First-principles data

At the PET-OMAD-S (machine-learned potential) level, NbAl2 [I4/mmm] shows a lowest optical-branch frequency at the BZ center (negative for an imaginary mode) of 242.3 1/cm.
At the PET-OMat-S (machine-learned potential) level, SnGe5N8 [F-43m] shows a volume per atom of 10.8 Å3/atom.
At the PBEsol+SOC level, Ga4N3As [P3m1] shows a mean density of states in a window of roughly ±0.2 eV centred on E_F of 0.110 states/eV per atom.
According to DFT (PBE), MnPt2Pd9 [P-3m1] (remark: doubtful) has a net spin moment of 0.42 μB per atom.